Within r²SCAN, AuPS<sub>4</sub>(100) surface (I-4, No. 82) (6.6 Å thick layer) is found to have an ionization energy of 6.47 eV. The (010) surface of TaNb2N3 (Amm2) (5.9 Å film) was studied in MACE-MPA-0 (machine-learned potential), where its surface energy equals 2.46 J/m². Within r²SCAN, neutral Al on the As site (site 6 of 7) in ordered AlAs<sub>0.875</sub>Sb<sub>0.125</sub> (Pm, No. 6) (cell size N<sub>atoms</sub> = 32) is found to have a mean outward shift of the defect site's first shell of neighbours of 0.099 Å and a largest shift of a host atom of 0.163 Å. Within r²SCAN, the mercury zinc telluride Hg<sub>2</sub>ZnTe<sub>3</sub> (Imm2, No. 44) (remark: doubtful: the gap is so narrow that the bands may be crossed or inverted) is found to have a calculated band gap of 0.10 eV. The (001) surface of CoIr2 (C2/c) (6.5 Å film) was studied in r²SCAN, where its calculated band gap equals 0.00 eV. the molybdenum nitride Mo<sub>2</sub>N (R-3m, No. 166) was studied in MACE-MPA-0 (machine-learned potential), where its formation energy equals -0.22 eV per atom. In the lab, Mo2N (phase not stated) shows a formation enthalpy of -19.5 kcal/mol, or -0.282 eV/atom (298.15 K, combustion calorimetry). Within HSE06@PBE, a (001)-oriented film of hafnium oxide HfO<sub>2</sub> (thickness ~8 Å, Zr replacing the outermost Hf atoms) is found to have a calculated band gap of 4.92 eV. Within PBE, a neutral As-on-Zn antisite in K4ZnAs2 (R-3m) (28-atom cell) is found to have a calculated widest gap near the Fermi level of 0.455 eV and a calculated gap between filled and empty levels of 0.332 eV.